Calculated properties

In experiments on CdGeAs2 (I-42d), the formation enthalpy is -64.8 kJ/mol. Calculations on chalcopyrite cadmium germanium arsenide with LDA yield a formation enthalpy of -0.03 eV atom⁻¹.
With LDA, we obtain for a sheet of PbBr2 (lead bromide) in #186 (2L) an ionisation energy of 6.92 eV.
Calculations on substitutional phosphorus on the carbon site in Si3C2Ge in #119 (1/10 substitution) with PBEsol yield a cell parameter along the c axis of 14.81 Å, a mean dopant–neighbour distance over the 4 closest atoms of 2.273 Å and a ΔV/V (per-atom volumes) of 4.073 %.
With LDA, we obtain for the (100) surface of LaRhO3 (lanthanum rhodate) in #62 (d_slab = 8.6 Å) an average distance from each atom to its closest neighbor of 2.059 Å, a slab thickness between the outermost nuclei of 7.655 Å and a shortest nearest-neighbor distance of 1.948 Å.
Calculations on Al2ZnMgSc2O8 in #44 with SevenNet-l3i5 (machine-learned potential) yield a Voigt–Reuss–Hill shear modulus of 77.71 GPa, a Hill Young's modulus EH of 200.8 GPa, a maximum zone-centre phonon frequency ω_max of the modelled cell of 656.5 cm-1 and a mixing energy relative to ScZnAlO4 and ScMgAlO4 in the Imma structure of -1.443 meV/atom.
Calculations on a sheet of NbMoS4 in Cm (1 layer) with r²SCAN+D3(BJ) yield a N(E) within ~0.2 eV of EF of 0.450 states/eV per atom.
Calculations on Hg4TeSe3 in P-43m with PBE yield a formation enthalpy of -0.20 eV atom⁻¹.
Calculations on a neutral S vacancy (site 1 of 2) in Pt5S2Se8 in P1 (30-atom cell) with rVV10 yield an average outward relaxation of the first-neighbor shell around the defect of 0.009 Å and a greatest distance moved by any host atom of 0.094 Å.
With r2SCAN, we obtain for a neutral oxygen monovacancy (site 1 of 3) in Nb3TaO8 in #65 (24-site supercell) (remark: doubtful: the average over energy may be far from the value at the Fermi level itself, and can even change the other way) a N(E) within ~0.4 eV of EF of 0.232 states/eV per atom.
With GFN1-xTB (tight binding), we obtain for B4P3N in #186 an effective mass of electrons of 0.97 m0.
Experimentally, the (110) surface of GaAs (F-43m) has an electron affinity of 4.07 eV (single crystal, (110) face, photoelectric threshold minus gap). With revPBE+D3, we obtain for the (110) surface of ZB gallium arsenide (d_slab = 4.1 Å) an EA of 3.35 eV.
Calculations on the (100) surface of SnTiSr2O6 in #87 (d_slab = 11.2 Å) with PBE yield an EA of 3.56 eV.
Calculations on ZrSiTe (zirconium silicon telluride) in #129 with PBEsol yield a formation enthalpy of -0.88 eV atom⁻¹.
Calculations on a neutral hydrogen monovacancy in Y2H6P3F3 in #150 (42-site supercell) with r2SCAN yield a net magnetic moment of the simulation cell (spin only) of 1 Bohr magnetons and a maximum atom-resolved spin moment of 0.084 Bohr magnetons.
When Cu (Fm-3m) is measured, the vacancy formation energy is 1.15 eV. With vdW-DF-cx, we obtain for a neutral vacancy in Cu (copper) in #225 (27-atom simulation cell, with respect to the elemental phases) (remark: doubtful: it includes the strain energy of another functional's geometry) a defect formation energy of 1.38 eV.
Calculations on Sc5YN6 in #164 with revTPSS yield a formation enthalpy of -1.95 eV atom⁻¹.
Calculations on CuAu-ordered GaInSb2 with PET-MAD-S 1.6+D3(BJ) (machine-learned potential) yield a bulk elastic modulus of 46 GPa.
Calculations on substitutional boron on the oxygen site (4-fold site) in Nb4KO5F in #123 (with 10% boron) with PBEsol yield a N(E) within ~0.4 eV of EF of 0.354 states/eV per atom.
With HSE06+D3(BJ), we obtain for Li8S3O in #221 a computed largest energy gap near the Fermi level of 4.098 eV and a computed energy separation between the highest filled and lowest empty states of 4.098 eV.
Calculations on TiHfSi2 in #31 with MACE-MPA-0 (machine-learned potential) yield a formation enthalpy of -0.79 eV atom⁻¹.
Calculations on the (010) surface of Be3MgO4 in #8 (d_slab = 5.7 Å) with PBE0@PBE yield a computed direct band gap of 6.486 eV.
With rSCAN, we obtain for a sheet of Al2SeS an EA of 3.98 eV.
Calculations on the (0001) surface of CrSr3N3 in #176 (d_slab = 5.2 Å) with PBE (remark: doubtful) yield an average distance from each atom to its closest neighbor of 2.089 Å, a slab thickness between the outermost nuclei of 2.591 Å and a shortest nearest-neighbor distance of 1.729 Å.
With PBE+D3(BJ), we obtain for a sheet of ZnMgBr4 in #12 (layer number N = 1) an ionisation energy of 7.12 eV.